Computed values

Calculations on cubic CaLaAlSiO6 (F-43m) with DFT (r2SCAN) yield a first-step mass uptake from ice of 2.7 %.